(111)-oriented germanium in which every top surface atom carries one H atom, etch step Br2(g) → Br (on a further Ge) + Br (on the site's own Ge), with the surface's Ge-Ge and Ge-Ge (the named bond) parted, and Ge-H formed (the first reaction of Br2 near the Ge-Ge back bond of (*Ge)3GeH), 1.25 nm² cell
functional: RPBE//r2SCAN+rVV10
remark: r2SCAN+rVV10 missed its lab check on barriers; a lower path may exist; another bond may react more easily
activation barrier (from the adsorbed state): 0.75 eV
transition-state energy (relative to the separated reactants): 0.79 eV
reverse barrier: 0.81 eV
overall barrier (largest rise from any state to a later one): 0.79 eV

OH-terminated α-cristobalite SiO$_2$(101) bearing 4.9 single Si–OH groups per square nanometer, C atom (in C6H18SbSi2Zn; bonded to 3 H and Si; one of 6 alike) of the adsorbed product of the step O-ZnCl* + Sb(SiMe3)3 → O-Zn(Sb(SiMe3)2)* + SiMe3Cl (earlier: ZnCl2 binds at O-H and loses Cl as HCl), coverage 0.61 per nm²
functional: r2SCAN ΔSCF on r2SCAN+rVV10 geometries
remark: its lab check passed, but had no case like this; the product may have lower forms; less sure, as electrons probably drifted into a level that the hole pulls down
core-level C 1s binding energy (from the vacuum level of the adsorbate-free surface, calibrated to one measured line): 289.62 eV

the second transition state in the aqueous cleavage of the Si-N bond of SiF3-NHSi(CH3)3 (a cluster model of SiCN) by water, 3 further explicit waters, in pure water, associative path; at this point: H transfer
functional: B3LYP-D4/C-PCM
Si-N distance (bond to the leaving group): 1.728 Å
magnitude of the imaginary frequency: 281 cm-1

the gas-phase protolysis YCl3 + (CH3)2NNH2 → Y(CH3N(CH3)NH)Cl2 + HCl
functional: collision-limit rate theory on r2SCAN-D4//ωB97X-D3(BJ)
remark: the same calculation in ωB97M-V missed its lab check on rates; no saddle was found, and the real rate may be far lower; the pair may be trapped as a complex
log10 of an upper bound on the rate constant in cm³ molecule⁻¹ s⁻¹ (100 °C, high-pressure limit): -16.4
log10 of an upper bound on the rate constant in cm³ molecule⁻¹ s⁻¹ (200 °C, high-pressure limit): -15.2
log10 of an upper bound on the rate constant in cm³ molecule⁻¹ s⁻¹ (300 °C, high-pressure limit): -14.3
log10 of an upper bound on the rate constant in cm³ molecule⁻¹ s⁻¹ (400 °C, high-pressure limit): -13.7

gaseous MoH(EtCp)2(CH3)
functional: ωB97X-D3(BJ)
dipole moment: 1.87 D

aqueous conversion of [Pb(C4H5O6)(H2O)4]⁺ (roughly square pyramidal, singlet, ligand bound by 1 carboxyl O, protonated at alcohol O ×2 and carboxyl O) to [Pb(C4H5O6)(H2O)2]⁺ (pyramidal, with the ion at the apex, singlet, ligand bound by 1 alcohol OH and 1 carboxyl O, protonated at alcohol O, carboxyl O and coordinated alcohol O), balanced by liquid water; ligand, in any protonation state: L-tartrate
functional: r2SCAN-D4/SMD//B3LYP-D4 with no outer waters
remark: not checked against measurements
standard Gibbs energy change at 25 °C: 0.9 kJ/mol

amorphous In-Zn oxide (In:Zn = 5:1), 102 O atoms, defect-free, quenched sample 7
functional: HSE06 on r2SCAN geometries
remark: such values missed their lab check; a learned potential made the glass
mean size of the quadrupole coupling C_Q of ¹⁷O (over all): 3.09 MHz
mean size of the quadrupole coupling C_Q of ¹⁷O (over the 30 bonded to 3 metals): 4.52 MHz
mean size of the quadrupole coupling C_Q of ¹⁷O (over the 72 bonded to 4 metals): 2.49 MHz

surface reaction SiH$_3$CH$_3$* → CH$_3$* + SiH$_3$* over Si-terminated tetragonal MoSi$_2$(112) pre-covered by 1.8 adsorbed C$_6$H$_6$ per square nanometre, 1.65 nm² cell
functional: harmonic transition-state theory on rev-vdW-DF2
remark: this method missed its lab check on clean surfaces' barriers; an adsorbed state may be short-lived
log10 of the backward rate constant in s⁻¹ (300 °C, per site at unit coverages): -6.5

the reaction CH2CO* → CH2* + CO* on Ir(100)
functional: harmonic transition-state theory on optB88-vdW//rev-vdW-DF2
remark: the same calculation in rev-vdW-DF2 missed its lab check on barriers
log10 of the forward rate constant in s⁻¹ (200 °C): 8.9
log10 of the forward rate constant in s⁻¹ (300 °C): 9.9
log10 of the forward rate constant in s⁻¹ (400 °C): 10.5
log10 of the backward rate constant in s⁻¹ (300 °C, per site at unit coverages): 1.6
log10 of the reaction probability per collision from the gas (300 °C): 0.0

H$_3$PO$_4$ attack on a Ga(OH)$_2$(H$_2$O)-PH$_2$ cluster representing GaP with Ga–P bond rupture in aqueous medium, 6 further explicit waters, etchant at 1 mol/L, a path on which the metal first binds the new group
functional: ωB97M-V/SMD//B3LYP-D4
remark: this method missed its lab check; the change with temperature is unreliable; the metal has fewer neighbors than in many solids, so may react far more easily than its film; the metal may hold too few waters; ωB97M-V's barriers on metals are below measured ones
Gibbs energy barrier at 80 °C (largest rise from the reactants or any minimum reached first): 70.1 kJ/mol
log10 of the Eyring rate per bond in s⁻¹ (80 °C, 1 mol/L of etchant): 2.5
Gibbs energy barrier at 160 °C (largest rise from the reactants or any minimum reached first): 71.8 kJ/mol
log10 of the Eyring rate per bond in s⁻¹ (160 °C, 1 mol/L of etchant): 4.3

Ru(cod)(CO)3 adsorbed on Ru(0001) precovered with 7.5 NH per nm², 1.59 nm² cell, cod: 1,5-cyclooctadiene
functional: rev-vdW-DF2
remark: it may split as it lands; the layer has a lower arrangement that the search missed
net Bader charge on the adsorbate: -1.59 e
work function change on adsorption: 0.21 eV
highest harmonic wavenumber of the adsorbate: 3054 cm-1

C-substituted perovskite BaTiO$_3$ (1 C on Ti sites per 8 formula units), stress-free, space group R3m, pseudocubic axes a ≤ b ≤ c
functional: PBEsol on r2SCAN+rVV10 geometries
remark: this method missed its lab check; functionals give different forms of the perovskite cell
optical permittivity along a: 5.36
optical permittivity along b: 5.36
optical permittivity along c: 5.36

reaction NiCp(NO)* → Ni(Cp)* + NO* on Ni/Si-terminated NiSi(111) precovered with 4.3 I per nm², 1.16 nm² cell
functional: harmonic transition-state theory on optB88-vdW//rev-vdW-DF2
remark: the same calculation in rev-vdW-DF2 missed its lab check on clean surfaces' barriers; the layer rearranges into a higher form than its reference, and a lower one may exist; a lower path, on which other bonds change too, may exist; may be too fast, as any rise to the separated fragments isn't counted
log10 of the forward rate constant in s⁻¹ (200 °C): 5.4
log10 of the forward rate constant in s⁻¹ (300 °C): 6.7
log10 of the forward rate constant in s⁻¹ (400 °C): 7.5
log10 of the reaction probability per collision from the gas (300 °C, if the layer doesn't block it): 0.0

β-Si$_3$N$_4$(0001) terminated with 6.0 NH$_2$ and 6.0 NH groups per nm², reaction N-Al(NH2)(OiPr)* + NH3 → N-Al(NH2)2* + iPrOH (co-reactant's ligand exchange; following N-H* + AlMe2(OiPr) → N-AlMe(OiPr)* + CH4 and then N-AlMe(OiPr)* + NH3 → N-Al(NH2)(OiPr)* + CH4; the grafted Al is bonded to one N and two NH2 of the surface), 1.50 nm² cell
functional: rev-vdW-DF2//r2SCAN+rVV10
remark: r2SCAN+rVV10 missed its lab check on barriers
transition-state energy (relative to the separated reactants): 1.02 eV
reverse barrier (from the adsorbed products): 0.82 eV

2H-WS$_2$ (P63/mmc) with 6.25% of the S atoms replaced by Sb (2.3×10²¹ cm⁻³), bulk layered crystal, periodic array of neutral dopants, at the undoped r2SCAN+rVV10 lattice
functional: r2SCAN+rVV10
remark: not checked against measurements
mean linear lattice strain if the cell were freed: 1.017 %
lattice strain along c if the cell were freed: 2.146 %
lattice strain perpendicular to c if the cell were freed: 0.453 %
linear lattice strain per dopant density: 4.43 Å³
calculated change in the band gap from the dopants' lattice strain alone: 0.106 eV

amorphous In-Zn-O with In:Zn = 1:1, O atom (bonded to 2 In and 2 Zn; 2.68 Å from the defect) at interstitial H (charge -1; as H on metal; nearest metals In at 1.9 Å, In at 2.0 Å, In at 2.6 Å, In at 3.2 Å and In at 3.5 Å)
functional: DFT (r2SCAN)
remark: such values missed their lab check; a learned potential made the glass; usually not the lowest form at this charge
quadrupole coupling C_Q of ¹⁷O: 2.74 MHz
field-gradient asymmetry η: 0.50